First-principles data

ωB97M-V/SMD//B3LYP-D4 predicts that Si–O bond scission in SiF3-OSiF3, a molecular model of SiO2, via acidic hydrolysis with H3O⁺ in water (3 further explicit waters, etchant at 1 mol/L, associative path) (remark: this method missed its lab check; probably too high, as the hydronium must stay beside the bond) has a ΔEel(separated reactants → reactant complex) of -28.2 kJ mol⁻¹, an electronic energy of INT1 (adduct) relative to the isolated reactants of -39.2 kJ mol⁻¹, an electronic energy change from the isolated reactants to transition state 2 (hydrogen transfer) of -18.4 kJ mol⁻¹, an electronic energy of the addition intermediate Int2 relative to the separated-reactant asymptote of -34.3 kJ mol⁻¹, a ΔEel(TS3, Si–O cleavage + H transfer) vs. separated reactants of 1.8 kJ mol⁻¹ and an electronic energy of the post-reaction complex with respect to the separated reactants of -20.0 kJ mol⁻¹.
ωB97M-V/SMD//B3LYP-D4 predicts that the wet-etch step in which aqueous H2O2 breaks the Ge-O bond of the GeO2 cluster model Ge(OH)F2-OGe(OH)3 while keeping its own O-O bond (3 further explicit waters, etchant at 1 mol/L, associative path) (remark: this method missed its lab check) has a ΔEel(separated reactants → reactant complex) of -57.3 kJ mol⁻¹, an electronic energy of TS1 (Ge–O bond formation) relative to the isolated reactants of -50.2 kJ mol⁻¹, an electronic energy of INT1 (adduct) relative to the isolated reactants of -84.4 kJ mol⁻¹, an electronic energy of transition state 2, where the germanium–oxygen bond forms, relative to infinitely separated reactants of -60.1 kJ mol⁻¹, an electronic energy of the addition intermediate Int2 relative to the separated-reactant asymptote of -66.4 kJ mol⁻¹ and an electronic energy of TS3 (H transfer) relative to the separated reactants of -54.9 kJ mol⁻¹.
ωB97M-V/SMD//B3LYP-D4 predicts that the Si–O bond-breaking reaction in the etching of SiO2 by aqueous HF2⁻ with NH4⁺, modeled by the Si(OH)2F-OSi(OH)3 cluster (3 further explicit waters, etchant at 1 mol/L, its parts already together, associative path) (remark: this method missed its lab check) has a ΔEel(separated reactants → reactant complex) of -66.2 kJ mol⁻¹, an electronic energy of TS1 (Si–F bond formation) relative to the isolated reactants of -57.4 kJ mol⁻¹, an electronic energy of INT1 (adduct) relative to the isolated reactants of -81.6 kJ mol⁻¹, an electronic energy of TS2 (2 H transfers) relative to the separated reactants of -40.2 kJ mol⁻¹, an electronic energy of the addition intermediate Int2 relative to the separated-reactant asymptote of -47.2 kJ mol⁻¹ and a ΔEel of the Si–O bond-breaking transition state TS3 vs. separated reactants of -42.8 kJ mol⁻¹.
ωB97M-V/SMD//B3LYP-D4 predicts that Si–N bond scission in Si(CH3)3-NHSiH3, a molecular model of SiCN, via acidic hydrolysis with H3O⁺ in water (3 further explicit waters, etchant at 1 mol/L, associative path) (remark: this method missed its lab check) has a ΔEel(separated reactants → reactant complex) of -55.4 kJ mol⁻¹, an electronic energy of TS1 (Si–O bond formation) relative to the isolated reactants of -37.4 kJ mol⁻¹, an adduct-intermediate electronic energy measured from the reactants at infinite separation of -45.5 kJ mol⁻¹, a relative electronic energy of TS2 (Si-N scission, separated reactants as zero) of -39.8 kJ mol⁻¹ and an electronic energy of the post-reaction complex with respect to the separated reactants of -99.6 kJ mol⁻¹.
ωB97M-V/SMD//B3LYP-D4 predicts that the aqueous cleavage of the Si-C bond of Si(OH)3-CH3 (a cluster model of a low-k organosilicate) by F⁻ with NH4⁺ (3 further explicit waters, etchant at 1 mol/L, its parts already together, associative path) (remark: this method missed its lab check) has a ΔEel(separated reactants → reactant complex) of -55.5 kJ mol⁻¹, an electronic energy of TS1 (Si–F bond formation) relative to the isolated reactants of -14.0 kJ mol⁻¹, an adduct-intermediate electronic energy measured from the reactants at infinite separation of -29.9 kJ mol⁻¹, a relative electronic energy of transition state 2 (Si-C scission and H transfer, separated reactants as zero) of 105.3 kJ mol⁻¹ and an electronic energy of the post-reaction complex with respect to the separated reactants of -121.2 kJ mol⁻¹.
ωB97M-V/SMD//B3LYP-D4 gives silicon–hydrogen bond hydrolysis by liquid water for silicon modeled as a SiH2(SiH3)-H cluster (3 further explicit waters, in pure water, direct path with no adduct) (remark: this method missed its lab check) a ΔEel(separated reactants → reactant complex) of -14.5 kJ mol⁻¹, an electronic energy of the transition state relative to the separated reactants (Si-O forms, Si-H breaks and 4 H transfers) of 89.9 kJ/mol and an electronic energy of the post-reaction complex with respect to the separated reactants of -51.8 kJ mol⁻¹.
ωB97M-V/SMD//B3LYP-D4 gives the aqueous cleavage of the Si-O bond of Si(CH3)3-OSi(OH)3 (a cluster model of a silylated oxide or low-k film) by HO2⁻ (keeping its O-O bond) (3 further explicit waters, etchant at 1 mol/L, associative path) (remark: this method missed its lab check) a ΔEel(separated reactants → reactant complex) of -82.5 kJ mol⁻¹, an electronic energy of TS1 (Si–O bond formation) relative to the isolated reactants of -16.6 kJ mol⁻¹, an adduct-intermediate electronic energy measured from the reactants at infinite separation of -22.3 kJ mol⁻¹, a relative electronic energy of TS2 (Si-O scission, separated reactants as zero) of -13.5 kJ mol⁻¹ and an electronic energy of the post-reaction complex with respect to the separated reactants of -58.3 kJ mol⁻¹.
ωB97M-V/SMD//B3LYP-D4 predicts that water-induced In–P bond scission in aqueous In(OH)2(H2O)-PH2 (a molecular model of InP) (3 further explicit waters, in pure water, hydrolysis) (remark: this method missed its lab check; includes the metal's uptake of water; the metal may hold too few waters) has a ΔEel(separated reactants → reactant complex) of -69.9 kJ mol⁻¹, an electronic energy of the first transition state relative to the separated reactants (H transfer) of 43.3 kJ/mol, an electronic energy of the intermediate relative to the separated reactants (with the bond whole and no new group other than water on the metal) of -22.1 kJ/mol and an electronic energy of the post-reaction complex with respect to the separated reactants of -7.8 kJ mol⁻¹.
ωB97M-V/SMD//B3LYP-D4 gives the aqueous cleavage of the Si-Si bond of SiH3-SiH3 (a cluster model of silicon) by HF with H3O⁺ (3 further explicit waters, etchant at 1 mol/L, its parts already together, direct path with no adduct) (remark: this method missed its lab check) a ΔEel(separated reactants → reactant complex) of -14.0 kJ mol⁻¹, an electronic energy of the transition state relative to the separated reactants (Si-F forms, Si-Si breaks and 3 H transfers) of 78.8 kJ/mol and an electronic energy of the post-reaction complex with respect to the separated reactants of -109.1 kJ mol⁻¹.
ωB97M-V/SMD//B3LYP-D4 gives the NH3-assisted Ga-As hydrolysis step in aqueous etching of GaAs (modeled by the Ga(OH)2(H2O)-AsH2 cluster) (3 further explicit waters, etchant at 1 mol/L, hydrolysis) (remark: this method missed its lab check; includes the metal's uptake of water; the metal may hold too few waters) a ΔEel(separated reactants → reactant complex) of -96.9 kJ mol⁻¹, an electronic energy of the first transition state relative to the separated reactants (H transfer) of 9.9 kJ/mol, a relative electronic energy of TS2 (Ga-As scission, separated reactants as zero) of -26.1 kJ mol⁻¹ and an electronic energy of the post-reaction complex with respect to the separated reactants of -76.2 kJ mol⁻¹.
ωB97M-V/SMD//B3LYP-D4 gives the wet-etch step in which aqueous H2O2 breaks the Ge-O bond of the GeO2 cluster model Ge(OGeH3)(OH)2-OGeH3 while keeping its own O-O bond (3 further explicit waters, etchant at 1 mol/L, associative path) (remark: this method missed its lab check) a ΔEel(separated reactants → reactant complex) of -50.0 kJ mol⁻¹, a ΔE_elec of TS1 (Ge–O formation, 3 H transfers) vs. separated reactants of 11.5 kJ mol⁻¹, an electronic energy of INT1 (adduct) relative to the isolated reactants of -27.0 kJ mol⁻¹, an electronic energy of the addition intermediate Int2 relative to the separated-reactant asymptote of -30.9 kJ mol⁻¹, a relative electronic energy of TS2 (Ge-O scission, separated reactants as zero) of -20.6 kJ mol⁻¹ and an electronic energy of the post-reaction complex with respect to the separated reactants of -23.0 kJ mol⁻¹.
ωB97M-V/SMD//B3LYP-D4 predicts that the aqueous cleavage of the Si-O bond of Si(CH3)2(OH)-OH (a cluster model of a low-k organosilicate) by F⁻ (3 further explicit waters, etchant at 1 mol/L, associative path) (remark: this method missed its lab check) has a ΔEel(separated reactants → reactant complex) of -49.1 kJ mol⁻¹, an electronic energy of TS1 (Si–F bond formation) relative to the isolated reactants of -0.4 kJ mol⁻¹, an adduct-intermediate electronic energy measured from the reactants at infinite separation of -9.7 kJ mol⁻¹, a relative electronic energy of TS2 (Si-O scission, separated reactants as zero) of 27.7 kJ mol⁻¹ and an electronic energy of the post-reaction complex with respect to the separated reactants of -26.1 kJ mol⁻¹.
ωB97M-V/SMD//B3LYP-D4 gives the cleavage of the Si–O bond by H2SO4 in water for the Si(OH)3-OSi(OH)3 cluster model of SiO2 (3 further explicit waters, etchant at 1 mol/L, its parts already together, associative path) (remark: this method missed its lab check) a ΔEel(separated reactants → reactant complex) of -68.7 kJ mol⁻¹, an electronic energy of the first saddle point (Si–O bond making with H transfer) relative to the separated-reactant asymptote of -12.5 kJ mol⁻¹, an electronic energy of INT1 (adduct) relative to the isolated reactants of -14.9 kJ mol⁻¹, an electronic energy change from the isolated reactants to transition state 2 (hydrogen transfer) of -5.1 kJ mol⁻¹, an electronic energy of the addition intermediate Int2 relative to the separated-reactant asymptote of -15.9 kJ mol⁻¹ and a ΔEel of the Si–O bond-breaking transition state TS3 vs. separated reactants of -8.8 kJ mol⁻¹.
ωB97M-V/SMD//B3LYP-D4 gives the aqueous cleavage of the Si-N bond of Si(NHSiH3)(NH2)2-NH2 (a cluster model of silicon nitride) by water (helped by H3PO4) (3 further explicit waters, etchant at 1 mol/L, associative path) (remark: this method missed its lab check) a ΔEel(separated reactants → reactant complex) of -80.6 kJ mol⁻¹, an electronic energy of TS1 (Si–O bond formation) relative to the isolated reactants of -63.9 kJ mol⁻¹, an electronic energy of INT1 (adduct) relative to the isolated reactants of -97.3 kJ mol⁻¹, an electronic energy of TS2 (2 H transfers) relative to the separated reactants of -79.9 kJ mol⁻¹, an electronic energy of the addition intermediate Int2 relative to the separated-reactant asymptote of -149.5 kJ mol⁻¹ and a ΔEel of the Si–N bond-breaking transition state TS3 vs. separated reactants of -108.9 kJ mol⁻¹.
ωB97M-V/SMD//B3LYP-D4 gives the aqueous cleavage of the Hf-O bond of Hf(OH)3-OSi(OH)3 (a cluster model of a silicate of Hf) by H3PO4 (3 further explicit waters, etchant at 1 mol/L, a path on which the metal first binds the new group) (remark: this method missed its lab check; includes the metal's uptake of water; the metal may hold too few waters; forms with a further bridge, which can be much lower, were left out) a ΔEel(separated reactants → reactant complex) of -164.5 kJ mol⁻¹, an electronic energy of TS1 (Hf–O bond formation) relative to the isolated reactants of -125.4 kJ mol⁻¹, an Eel(INT1, bond intact, new non-water group on the metal) − Eel(separated reactants) of -189.8 kJ mol⁻¹, an electronic energy change from the isolated reactants to transition state 2 (hydrogen transfer) of -152.5 kJ mol⁻¹, an electronic energy of the second reaction intermediate referenced to the free reactants (before bond cleavage, metal bearing a new non-water ligand) of -156.3 kJ mol⁻¹ and a ΔEel of the Hf–O bond-breaking transition state TS3 vs. separated reactants of -129.8 kJ mol⁻¹.
ωB97M-V/SMD//B3LYP-D4 gives the combined attack of HF and H3O⁺ on a Si(OH)2F-OSi(OH)3 cluster representing SiO2 with Si–O bond rupture in aqueous medium (3 further explicit waters, etchant at 1 mol/L, its parts already together, associative path) (remark: this method missed its lab check) a ΔEel(separated reactants → reactant complex) of -64.6 kJ mol⁻¹, an electronic energy of the first saddle point (Si–F bond making with H transfer) relative to the separated-reactant asymptote of -37.4 kJ mol⁻¹, an electronic energy of INT1 (adduct) relative to the isolated reactants of -59.0 kJ mol⁻¹, an electronic energy change from the isolated reactants to transition state 2 (hydrogen transfer) of -49.4 kJ mol⁻¹, an electronic energy of the addition intermediate Int2 relative to the separated-reactant asymptote of -54.5 kJ mol⁻¹ and a ΔEel of the Si–O bond-breaking transition state TS3 vs. separated reactants of -45.7 kJ mol⁻¹.